Mg4RhPd2Ag (R-3m, rhombohedral) (ε_biax = +3% in the (0001) plane, all other strains zero) was studied in PET-OMat-S (machine-learned potential), where its energy relative to the unstrained cell equals 18.00 meV/atom and its mean in-plane stress, positive in tension equals 5.441 GPa.
CsCuCoS2 (I-4m2, tetragonal) (+1.5% [001] uniaxial strain) was studied in MACE-MPA-0 (machine-learned potential), where its energy relative to the unstrained cell equals 0.667 meV/atom and its uniaxial stress, positive in tension equals 0.659 GPa.
Within PET-OMAD-S (machine-learned potential), Y2GaAlN4 (C2/m, monoclinic) (+0.5% [010] uniaxial strain) is found to have an energy relative to the unstrained cell of 0.113 meV/atom and a uniaxial stress, positive in tension of 0.644 GPa.
Within MACE-MPA-0+D3(BJ) (machine-learned potential), Hf2TiS4Se2 (Cm, monoclinic) (-0.5% isotropic strain within the (001) plane) is found to have an energy relative to the unstrained cell of 0.545 meV/atom and a mean in-plane stress, positive in tension of -0.826 GPa.
Within r²SCAN, Cs2U2O7 (C2/m, monoclinic) (ε_biax = +2.25% in the (001) plane, all other strains zero) is found to have an energy relative to the unstrained cell of 12.49 meV/atom and a mean in-plane stress, positive in tension of 4.234 GPa.
Within PET-OMAD-S (machine-learned potential), hexagonal Laves phase YOs2 (+3.6% isotropic strain within the (0001) plane) is found to have an energy relative to the unstrained cell of 32.25 meV/atom and a mean in-plane stress, positive in tension of 8.224 GPa.
CrMnAs2 (Pmn21, orthorhombic) (-0.5% isotropic strain within the (100) plane) was studied in MACE-MPA-0 (machine-learned potential), where its energy relative to the unstrained cell equals 0.341 meV/atom and its mean in-plane stress, positive in tension equals -0.734 GPa.
Ti2Sn (P63/mmc, hexagonal) (-3% [11-20] uniaxial strain) was studied in HSE06, where its energy relative to the unstrained cell equals 9.926 meV/atom and its uniaxial stress, positive in tension equals -5.725 GPa.
Ba4Zn2PNAs2 (Pm, monoclinic) (-1.5% isotropic strain within the (001) plane) was studied in r²SCAN, where its energy relative to the unstrained cell equals 3.068 meV/atom and its mean in-plane stress, positive in tension equals -1.099 GPa.
Within HSE06, wurtzite InSb (+2.4% [0001] uniaxial strain) (remark: doubtful: the k-mesh, or the interpolation on it, may be too coarse) is found to have an energy relative to the unstrained cell of 5.787 meV/atom and a uniaxial stress, positive in tension of 2.306 GPa.
Within MEAM (force field), D024 TiPt3 (P63/mmc, hexagonal) (ε_biax = +2% in the (0001) plane, all other strains zero) is found to have an energy relative to the unstrained cell of 20.14 meV/atom and a mean in-plane stress, positive in tension of 9.915 GPa.
La2SbSe (Fd-3m, cubic) (ε_biax = +2.4% in the (001) plane, all other strains zero) was studied in PET-MAD-S 1.6 (machine-learned potential), where its energy relative to the unstrained cell equals 16.92 meV/atom and its mean in-plane stress, positive in tension equals 3.381 GPa.
hanawaltite (Hg7O3Cl2) (+1% isotropic strain within the (001) plane) was studied in LDA (remark: doubtful: it relaxed to a cell whose proportions differ from the given one's by over 8%), where its energy relative to the unstrained cell equals 0.940 meV/atom and its mean in-plane stress, positive in tension equals 0.752 GPa.
Ag2CuAl4 (R3m, rhombohedral) (-1% isotropic strain within the (0001) plane) was studied in r²SCAN, where its energy relative to the unstrained cell equals 1.939 meV/atom and its mean in-plane stress, positive in tension equals -1.989 GPa.
Within HSE06, CdHg4Se3STe (C2221, orthorhombic) (+2% isotropic strain within the (010) plane) is found to have an energy relative to the unstrained cell of 3.266 meV/atom and a mean in-plane stress, positive in tension of 0.898 GPa.
Within MACE-MPA-0 (machine-learned potential), HfCo4Ge6 (I-42m, tetragonal) (-0.5% [110] uniaxial strain) is found to have an energy relative to the unstrained cell of 0.144 meV/atom and a uniaxial stress, positive in tension of -0.633 GPa.
Within r²SCAN, TiNi5Cu2 (I4/mmm, tetragonal) (ε_biax = +1.6% in the (001) plane, all other strains zero) is found to have an energy relative to the unstrained cell of 7.160 meV/atom and a mean in-plane stress, positive in tension of 6.222 GPa.
Within r²SCAN, K2CeAg2S4 (C2/m, monoclinic) (-3% [001] uniaxial strain) is found to have an energy relative to the unstrained cell of 3.659 meV/atom and a uniaxial stress, positive in tension of -1.506 GPa.
MgCu2SiSSe3 (Cm, monoclinic) (-1.6% isotropic strain within the (001) plane) was studied in PET-MAD-S 1.6 (machine-learned potential), where its energy relative to the unstrained cell equals 2.447 meV/atom and its mean in-plane stress, positive in tension equals -1.191 GPa.
Cd2Zn4STe2Se3 (Cm, monoclinic) (-3% isotropic strain within the (001) plane) was studied in PET-MAD-S 1.6 (machine-learned potential), where its energy relative to the unstrained cell equals 15.73 meV/atom and its mean in-plane stress, positive in tension equals -3.309 GPa.
FeCoNi2B4 (Pm, monoclinic) (-3% [100] uniaxial strain) was studied in MACE-MPA-0 (machine-learned potential), where its energy relative to the unstrained cell equals 8.523 meV/atom and its uniaxial stress, positive in tension equals -11.93 GPa.
Within PET-MAD-S 1.6 (machine-learned potential), AgH2OCl (Pmma) (-2% biaxial strain in the (001) plane) is found to have an energy relative to the unstrained cell of 1.052 meV/atom and a mean in-plane stress, positive in tension of -0.582 GPa.
MgAg2SnSe4 (I-42m) (+0.75% biaxial strain in the (110) plane) was studied in r²SCAN, where its energy relative to the unstrained cell equals 0.685 meV/atom and its mean in-plane stress, positive in tension equals 0.559 GPa.
Within vdW-DF2, trigonal Se (P3121) (+1.5% uniaxial strain along [11-20]) is found to have an energy relative to the unstrained cell of 0.173 meV/atom and a uniaxial stress, positive in tension of 0.147 GPa.